Calculated properties

Task: estimate the DFT-PBE result for Ge3 Pt4 Si3 (P$\bar{6}$m2, hexagonal) (+3% uniaxial strain parallel to [11$\bar{2}$0]).
Answer: unit-cell parameter c 12.31 Å, mass per unit volume 10.32 g/cm3, average nearest-neighbor distance 2.525 Å, shortest Pt–X distance (X in the first shell) 2.473 Å, longest Pt–neighbour distance in the first coordination sphere 2.783 Å and average transverse strain -1.196 %

Q: What does DFT-r2SCAN give for Ba1 O6 Pb1 Zr2 (P4/mmm, tetragonal) (+2% uniaxial strain parallel to [100])?
A: The unit-cell parameter c is 8.330 Å, the mass per unit volume is 6.983 g/cm3, the average nearest-neighbor distance is 2.261 Å, the shortest Zr–X distance (X in the first shell) is 2.061 Å, the longest Zr–neighbour distance in the first coordination sphere is 2.134 Å and the average transverse strain is -0.429 %.

Q: What does DFT-r2SCAN give for CsPbBr2Cl (P4/mmm) (+1.6% biaxial strain in the (100) plane)?
A: The unit-cell parameter c is 5.749 Å, the mass per unit volume is 4.310 g/cm3, the average nearest-neighbor distance is 3.174 Å, the shortest Cl–X distance (X in the first shell) is 2.875 Å, the longest Cl–neighbour distance in the first coordination sphere is 2.875 Å and the lattice strain perpendicular to the (100) planes is -0.429 %.

Q: What does DFT-PBEsol give for Ga1 S4 V1 (Cmmm, orthorhombic) (remark: doubtful)?
A: The unit-cell parameter c is 3.381 Å and the shortest Ga–X distance (X in the first shell) is 2.323 Å.

Q: What does DFT-PBEsol give for Al1 N2 Sc1 (R$\bar{3}$m, rhombohedral) ((10$\bar{1}$0) biaxial strain, ε = +0.5%)?
A: The unit-cell parameter c is 14.75 Å, the mass per unit volume is 4.229 g/cm3, the average nearest-neighbor distance is 2.106 Å, the shortest N–X distance (X in the first shell) is 2.078 Å, the longest N–neighbour distance in the first coordination sphere is 2.197 Å and the lattice strain perpendicular to the (10$\bar{1}$0) planes is -0.256 %.

Q: What does DFT-PBEsol give for Cs$_{2}$AgSbI$_{6}$ (cesium silver antimony iodide) (P4/mmm, tetragonal) ((100) biaxial strain, ε = +2.4%)?
A: The unit-cell parameter c is 12.37 Å, the mass per unit volume is 4.794 g/cm3, the average nearest-neighbor distance is 3.151 Å, the shortest I–X distance (X in the first shell) is 2.914 Å, the longest I–neighbour distance in the first coordination sphere is 3.175 Å and the lattice strain perpendicular to the (100) planes is -1.237 %.

Task: estimate the DFT-r2SCAN result for MgCd4ZnS6 (P3m1) (+1.2% biaxial strain in the (10-10) plane).
Answer: unit-cell parameter c 20.28 Å, mass per unit volume 4.178 g/cm3, average nearest-neighbor distance 2.475 Å, shortest Cd–X distance (X in the first shell) 2.532 Å, longest Cd–neighbour distance in the first coordination sphere 2.562 Å and lattice strain perpendicular to the (10$\bar{1}$0) planes -1.299 %

Task: estimate the DFT-PBE result for HfZrCo6B (P4mm) (-2.4% biaxial strain in the (100) plane).
Answer: unit-cell parameter c 7.167 Å, mass per unit volume 9.973 g/cm3, average nearest-neighbor distance 2.196 Å, shortest B–X distance (X in the first shell) 1.879 Å, longest B–neighbour distance in the first coordination sphere 1.962 Å and lattice strain perpendicular to the (100) planes 1.911 %

Task: estimate the DFT-PBEsol result for Mo1 O8 Pb2 W1 (I$\bar{4}$, tetragonal) (-1% uniaxial strain parallel to [110]).
Answer: unit-cell parameter c 11.98 Å, mass per unit volume 7.734 g/cm3, average nearest-neighbor distance 1.922 Å, shortest Pb–X distance (X in the first shell) 2.583 Å, longest Pb–neighbour distance in the first coordination sphere 2.629 Å and average transverse strain 0.339 %
As measured, unstrained PbMo0.5W0.5O4 (alloy, tungstenian wulfenite (chillagite), I41/a) has a density of 7.5 g/cm³ (single crystal, natural mineral, specific gravity, W:Mo about 1:1).

Task: estimate the DFT-PBE result for Sr2TiNbO6 (P4/mmm) (+1% uniaxial strain along [100]).
Answer: unit-cell parameter c 7.989 Å, mass per unit volume 5.292 g/cm3, average nearest-neighbor distance 2.149 Å, shortest Sr–X distance (X in the first shell) 2.740 Å, longest Sr–neighbour distance in the first coordination sphere 2.931 Å and average transverse strain -0.214 %

Q: What does PBE+D3(BJ) give for W2TaReS8 (P-6m2) (+2% uniaxial strain along [11-20])?
A: The unit-cell parameter c is 23.84 Å, the mass per unit volume is 7.660 g/cm3, the average nearest-neighbor distance is 2.410 Å, the shortest W–X distance (X in the first shell) is 2.409 Å, the longest W–neighbour distance in the first coordination sphere is 2.431 Å and the average transverse strain is -0.429 %.

Task: estimate the DFT-PBEsol result for Ni2In-type Rb2S (P63/mmc) (remark: doubtful).
Answer: unit-cell parameter c 7.337 Å